Calculated properties

rev-vdW-DF2//r²SCAN+rVV10 gives the reaction RuO4 → RuO3* + O* at a full inhibitor layer of (dimethylamino)trimethylsilane (bound by SiMe3(NMe2) → SiC5H14N* + ½ H2; 1.9 per nm²), less one molecule per cell, on bare Ru(0001) (1.57 nm² cell) (remark: not checked against measurements; its electronic state is in doubt) a reaction energy to the adsorbed products, relative to the separated reactants of -4.96 eV.

optB88-vdW//rev-vdW-DF2 predicts that scission of surface-bound Ir(CH2CHCH2)2(CH2CCH2) into surface-bound Ir(CH2CHCH2)2 and CH2CCH2 on Ir(111) (remark: this method puts whole depositions too far uphill) has a ΔE of reaction with adsorbates at infinite separation of -0.26 eV.

RPBE//rev-vdW-DF2 predicts that SiH2Cl2* dissociation to SiH2Cl* and Cl* on C54-phase TiSi2(131) with mixed Si/Ti termination (indexed with a < b < c) (remark: not checked against measurements) has a ΔE of reaction with adsorbates at infinite separation of -1.25 eV.

optB88-vdW//r²SCAN+rVV10 predicts that the reaction O-H* + SiCl4 → O-SiCl3* + HCl on methylated amorphous SiO2 (a model of SiOCH), with 2.8 Si-CH3 and 1.4 OH per nm² (1.45 nm² cell) (remark: not checked against measurements; one patch of a glass that a learned potential made; the slab may have a lower form) has a reaction energy to the adsorbed products, relative to the separated reactants of -0.92 eV, an E(separated products) − E(separated reactants) of -0.60 eV and a desorption energy of the gaseous by-product of 0.32 eV.